DFT results

| formula | space group | functional | result |
|---|---|---|---|
| CoLuGe2 | Cmcm, No. 63 | r2SCAN | spectral position of the reflectivity minimum 530 nm; reflectivity at the dip 37 % |
| CuTiBaAs2 | I-4m2, No. 119 | r2SCAN | bulk modulus B 62 GPa |
| Cu2SrLi2Sb2 | R-3m, No. 166 | HSE06 | calculated band-gap energy (incl. SOC) 0.00 eV |
| PuSeBr | Pmmn, No. 59 | r²SCAN+rVV10 shifted to the HSE06 gap | long-wavelength refractive index 2.21; optical dielectric constant 4.87; 589 nm refractive index 2.33; birefringence in the long-wavelength limit 0.180; optical birefringence at 589 nm 0.253; direct absorption onset at α = 1 μm⁻¹ 2.61 eV |
| SnNbFe2 | Fm-3m, No. 225 | r2SCAN | magnetization M 0.00 μB/atom |
| AuSrBaSb | F-43m, No. 216 | r²SCAN+rVV10 | energy above the hull (EAH) 29 meV/atom; energy of cohesion 3.76 eV/atom; ρ 6.98 g/cm3; formation enthalpy with spin-orbit coupling -1.046 eV/atom |
| Rh3Zn3Sb | R-3m | r2SCAN | reflectivity (450 nm) 54 %; reflectivity (550 nm) 60 %; reflectivity (633 nm) 64 %; reflectivity (650 nm) 64 % |
| Na3PO3S | R3c, No. 161 | r2SCAN | energy above the hull (EAH) 0.0 meV/atom; energy of cohesion 4.33 eV/atom; ρ 2.51 g/cm3 |
| Ni2NbTi | P4/mmm, No. 123 | r2SCAN | Bader volume averaged over Ti sites 9.2 Å^3; Bader volume averaged over Nb sites 15.4 Å^3; Bader volume averaged over Ni sites 15.2 Å^3 |
| Cu3SnS4 | P-43m | r2SCAN | imaginary part of the interband dielectric function at 3 eV 3.3; imaginary part of the interband dielectric function at 5 eV 6.7 |
| La3CSb | Cmcm, No. 63 | r²SCAN+rVV10 | volume 27.9 Å³/atom |
| TiKS2 | R-3m, No. 166 | r2SCAN | K 3p orbital occupancy per atom 6.0; occupied K 3p band centre relative to E_F -15.24 eV; Ti 3d orbital occupancy per atom 2.6; occupied Ti 3d band centre relative to E_F -2.93 eV; S 3p orbital occupancy per atom 4.9; occupied S 3p band centre relative to E_F -3.89 eV |
| Al2GaAg9 | P4/mmm, No. 123 | r2SCAN | CIE 1976 lightness 91; a* -1; yellowness (b*) 8; C* (CIELAB color) 8 |
| RbPTeO5 | P-1, No. 2 | r2SCAN | electron effective mass for density of states calculations 3.1 m_0; conduction band effective density of states N_c at 300 K 1.4e+20 cm⁻³; energy separation to the next conduction band 0.35 eV; m_h 2.8 m_0; hole DOS effective mass 4.8 m_0; effective DOS N_v (T = 300 K) 2.6e+20 cm⁻³ |
| KCl2F8 | I422 | r2SCAN | formation energy -1.08 eV/atom |
| FeCa4N4 | Ibca, No. 73 | r2SCAN | volume 14.6 Å³/atom |
| KTcS2O8 | R-3, No. 148 | r2SCAN | energy above the hull (EAH) 26 meV/atom; energy of cohesion 4.55 eV/atom; ρ 3.42 g/cm3 |
| Au6AgGe | P4/mmm, No. 123 | r2SCAN | CIE 1976 lightness 84; a* 4; yellowness (b*) 7; C* (CIELAB color) 8 |
| RhRaNaF6 | P312, No. 149 | r²SCAN shifted to the HSE06 gap | ordinary-ray index of refraction at a wavelength of 589 nm 1.52; refractive index at 589 nm for light polarized along c 1.53 |
| Pd4CaSi2 | P42/mnm, No. 136 | r2SCAN | mean Bader charge on calcium atoms 1.42 e; mean Bader charge on palladium atoms -0.58 e; mean Bader charge on silicon atoms 0.46 e |
| Al4InZn3Ba2 | P-4m2, No. 115 | r2SCAN | free-carrier plasma frequency 4.65 eV; root mean square (RMS) electron velocity on the Fermi surface 6.98 ×10⁵ m/s; bulk resistivity × electron mean free path 16.9 ×10⁻¹⁶ Ω m²; min. plasma freq. 3.59 eV; highest plasma frequency ω_p in any direction 5.10 eV; figure of merit ρλ along the optimal transport axis 14.0 ×10⁻¹⁶ Ω m² |
| YRuB4 | Pbam | r2SCAN | Bader volume averaged over Y sites 12.4 Å^3; Bader volume averaged over Ru sites 14.1 Å^3; Bader volume averaged over B sites 8.6 Å^3 |
| MnTl3Br6 | P-1, No. 2 | r²SCAN+U+rVV10 | magnetization M 0.00 μB/atom |
| YMn2AlO8B2 | Pc, No. 7 | r²SCAN+U | C44 84.4 GPa; C55 43.1 GPa; C66 39.3 GPa; C15 -2.2 GPa; C25 -1.8 GPa; C35 -17.9 GPa |
| Ti3C2As | P63/mmc, No. 194 | r2SCAN | shear modulus 99.4 GPa; elastic modulus (E) 256 GPa; Poisson's ratio σ 0.29; ρ 5.51 g/cm3; incompressibility K 203 GPa; elastic anisotropy index Aᵁ 1.1 |
| ZnYSi | P63/mmc, No. 194 | r2SCAN | CIE 1976 lightness 75; a* -4; yellowness (b*) 7; C* (CIELAB color) 8 |
| PaAcSi2O8 | I-4m2, No. 119 | r²SCAN shifted to the HSE06 gap | direct absorption onset at α = 1 μm⁻¹ 4.33 eV; calculated E_onset − E_g 0.05 eV; direct absorption onset at α = 10 μm⁻¹ 4.46 eV; 589 nm absorption coefficient due to k-conserving transitions 0.00 per μm; theoretical maximum power conversion efficiency of a 0.5 μm thick solar cell from direct absorption 0.0 % |
| Ac4CeN5 | I4, No. 79 | r2SCAN | first-neighbor distance r(Ce–N) 2.29 Å; first-neighbor distance r(Ac–N) 2.59 Å |
| AuRb4OI | Cmcm, No. 63 | r²SCAN+rVV10 | Rb 4p orbital occupancy per atom 6.0; DOS-weighted average of E − E_VBM over occupied Rb 4p states -11.79 eV; Au 5d orbital occupancy per atom 10; DOS-weighted average of E − E_VBM over occupied Au 5d states -3.47 eV; O 2p orbital occupancy per atom 5.4; DOS-weighted average of E − E_VBM over occupied O 2p states -0.57 eV |
| Ba2Zn3Ge5 | Ibam | r2SCAN | first-neighbor distance r(Zn–Ge) 2.60 Å; first-neighbor distance r(Ba–Ge) 3.43 Å |
| PtNi4W | F-43m, No. 216 | r2SCAN | C11 434 GPa; C12 196 GPa; C44 141 GPa |
| Be2PbK2F8 | R-3m, No. 166 | r2SCAN | Bader volume averaged over K sites 17.2 Å^3; Bader volume averaged over Pb sites 20.6 Å^3; Bader volume averaged over Be sites 1.3 Å^3; Bader volume averaged over F sites 14.3 Å^3 |